With LAK on r²SCAN geometries, we obtain for an O atom (bonded to 4 Zn; 3.23 Å from the defect) at an O vacancy holding one H (charge -1; as H on metal; the missing O was bonded to 1 In, 2 Ga and 1 Zn; nearest metals Ga at 1.3 Å, In at 1.7 Å, Zn at 2.7 Å, Ga at 3.1 Å and Zn at 3.3 Å) in amorphous In-Ga-Zn oxide (In:Ga:Zn = 2:1:3) (remark: such values missed their lab check; a learned potential made the glass; metals trap two of the electrons, and in HSE06 such forms are almost never as stable as charge +1) a quadrupole coupling C_Q of ¹⁷O of 2.39 MHz. With HSE06 on r²SCAN geometries, we obtain for an O atom (bonded to 1 In and 3 Zn; 3.06 Å from the defect) at interstitial H (charge +1; as a hydroxyl; nearest metals Zn at 2.5 Å, Zn at 2.5 Å, Zn at 2.6 Å, Zn at 2.7 Å and Zn at 2.8 Å) in non-crystalline In-Zn oxide of metal composition In:Zn = 1:5 (remark: such values missed their lab check; a learned potential made the glass; includes a lasting rearrangement of the glass; the sign means little, as η is near 1) a quadrupole coupling C_Q of ¹⁷O of 3.25 MHz.